First-principles data

compound; space group; method; atomic volume [Å³/atom]
ZnSnSb2; P-4m2; DFT (LDA); 29.9